First-principles data

film of Pd<sub>5</sub>B<sub>2</sub> on AlN(000-1) / r2SCAN with HSE06 band edges (remark: this method failed its lab check) / electron injection barrier 2.58 eV / hole injection barrier 3.03 eV
CaF<sub>2</sub>(111) deposited on Ni(111) / r2SCAN+rVV10 (remark: an idealized interface; this method failed its lab check) / inverse interface capacitance (electronic and ionic response) -1.6 m²/F / ΔEOT (relaxed ions) -0.5 Å
1L MoS<sub>2</sub> in contact with Sc(10-10) / r2SCAN+rVV10 with HSE06 band edges (remark: the sheet didn't stay whole; this method failed a lab check: a barrier's change between two contacts, against spectra) / electron injection barrier 0.858 eV / hole injection barrier 1.22 eV
Zn<sub>2</sub>SnO<sub>4</sub>(101) [spinel (111)] deposited on cubic HfO<sub>2</sub>(111) / r2SCAN+rVV10 with HSE06 band edges / valence band offset E<sub>v</sub>(Zn<sub>2</sub>SnO<sub>4</sub>) − E<sub>v</sub>(HfO<sub>2</sub>) 2.33 eV / conduction band offset E<sub>c</sub>(Zn<sub>2</sub>SnO<sub>4</sub>) − E<sub>c</sub>(HfO<sub>2</sub>) -0.29 eV